When KTlO2 (space group P-3m1) (on the lattice of KInO2) is calculated with HSE06, the theoretical E_g is 2.42 eV.

We ran sX-LDA on PtSeS (space group P2/m) (remark: doubtful: the gap is so narrow that the bands may be crossed or inverted) and found that its theoretical E_g is 0.07 eV.

When SrLuCuS3 (space group Cmcm) is calculated with HSE06, the theoretical E_g is 2.32 eV.

When VInSbF6 (space group P3) (ε_biax = +1% in the (0001) plane) is calculated with HSE12s, the theoretical E_g is 3.02 eV.

We ran r2SCAN on ordered Cd0.8Hg0.2S (space group R3m) (P = 8 GPa) and found that its theoretical E_g is 1.13 eV.

We ran PBEsol on HfNiTi2Si4 (space group Pm) and found that its theoretical E_g is 0.00 eV.

We ran HSE06 on ordered Ge0.125Si0.875 (space group Cm) (lattice parameters set to SnSi7 values) and found that its theoretical E_g is 1.17 eV.

We ran HISS on UCdNAs (space group R-3m) and found that its theoretical E_g is 0.00 eV.

When BeCdZn2S4 (space group R3m) (+3% biaxial (0001) strain at constant perpendicular cell length) is calculated with DSH, the theoretical E_g is 3.40 eV.

In experiments on unstrained ZrO2 (tetragonal, P42/nmc), the band gap is 5.8 eV. We ran evGW0@PBEsol on tetragonal ZrO2 (ε_biax = +1% in the (100) plane) and found that its theoretical E_g is 5.97 eV.

When HfTe2 (space group P6_3mc) (ε_biax = +2% in the (0001) plane) is calculated with MS0, the theoretical E_g is 0.00 eV.

We ran HSE06 on AgScGeO4 (space group I-4) (lattice parameters set to AgAlGeO4 values) and found that its theoretical E_g is 3.33 eV.

We ran LDA (VWN) on ordered Cd0.5Hg0.5Te (space group I-42d) and found that its theoretical E_g is 0.00 eV.

When ZrGeO4 (space group I4_1/amd) (ε_biax = +0.5% in the (001) plane) is calculated with DD-r2SCANH, the theoretical E_g is 7.39 eV.

We ran TASK on K2LiAlH6 (space group Fm-3m) (+0.8% biaxial strain in the (001) plane) and found that its theoretical E_g is 5.00 eV.

When MgScNO (space group P4/mmm) (P = 6 GPa) is calculated with TM, the theoretical E_g is 0.91 eV.